First-principles data

TiTaNbMo6 (Fmm2) by r2SCAN meta-GGA => DOS within ~0.4 eV of EF 0.684 states/eV per atom
tetragonal ZnAl (P4/nmm), neutral Cᵢ defect, periodic cell with 32 atoms by r2SCAN meta-GGA => maximum host-atom displacement 0.235 Å
Co4PtAl5 (P4/mmm), (110) surface, 4.0 Å film by DFT (PBEsol) => workfunction 4.78 eV
Ga2Mg3Bi3 (Fmmm) by DFT-LDA (remark: doubtful) => DOS within ~0.4 eV of EF 0.384 states/eV per atom
orthorhombic Rb₃TaS₂Se₂ (Fmm2), As_{S} defect, with 12.5% arsenic by HSE06 hybrid DFT => theoretical widest band gap in the vicinity of the Fermi level 1.456 eV, theoretical ε(lowest unoccupied) − ε(highest occupied) 0.924 eV, net spin magnetic moment per cell 1 Bohr magnetons, max. atomic spin moment ms 0.384 Bohr magnetons
LaPdAg2In4 (R-3m), neutral Ag-on-Pd antisite, 32-atom cell, from the pure elements by HSE06 hybrid DFT (remark: doubtful: it includes the strain energy of another functional's geometry) => formation energy 1.32 eV
tetragonal TiTaSi (I4/mmm) by SG4 => volume 16.2 Å3/atom
cubic Sr₂ZnSeO₆ (Fm3̄m) by r2SCAN meta-GGA => E_f -2.04 eV atom⁻¹
W₂SnTe₄Se₂, ultrathin sheet by r2SCAN meta-GGA => mean distance to the closest neighbouring atom 2.675 Å, out-of-plane distance between the outermost atoms 3.863 Å, lattice parameter a 3.409 Å, cell parameter along the b axis 20.40 Å, mean Te–neighbor distance (3 nearest neighbors) 2.897 Å
tetragonal Pd₃Ni (P4/mmm), neutral V_{Ni} defect, periodic cell with 32 atoms by HSE06 hybrid DFT (remark: doubtful: the run may have ended in a false, metastable or unconverged electronic or spin state) => net spin magnetic moment per cell 14.27 Bohr magnetons, max. atomic spin moment ms 1.385 Bohr magnetons
cubic KHgTlTe (F4̄3m) by PET-MAD-S 1.6 (machine-learned potential) => E_f -0.59 eV atom⁻¹
tetragonal In₄BiTe₂ (I4₁/amd), Cl_{Te} defect, 1 in every 8 substituted by OFR2 => substitutional energy -0.74 eV